Pd6SiC2 (space group P-6, no. 174) by GGA-PBEsol => calculated bandgap 0.00 eV
Hf2PdNi3Al2 (space group P3m1) by HSE => calculated bandgap 0.00 eV
ZrPt2Ni (space group I4/mmm, no. 139) by r²SCAN => calculated bandgap 0.00 eV
C28H26Sn2 (space group P-1) by M08-SO => calculated bandgap 3.66 eV
Sc2S (space group P63mc, no. 186), at 2 GPa by GGA-PBEsol => calculated bandgap 0.00 eV
LiSc2OsO6 (space group P21/c, no. 14), +0.5% biaxial strain in the (001) plane by evGW0@r²SCAN => calculated bandgap 2.17 eV
InSb4Se7 (space group P-3m1, no. 164) by HSEsol => calculated bandgap 0.00 eV
Sn3Bi (space group I-42d, no. 122) by rVV10 => calculated bandgap 0.00 eV